First-principles data

1. cubic Sc4C3 (space group I-43d), temperature: 900, bands: hse06, carriers: electrons, doping: 19: strained cells' stresses (r2SCAN+rVV10) longitudinal elastic modulus (AMSET input) 221 GPa
2. rhombohedral Al2Zn3Se6 (space group R3): strained cells' stresses (r2SCAN) longitudinal elastic modulus (AMSET input) 81 GPa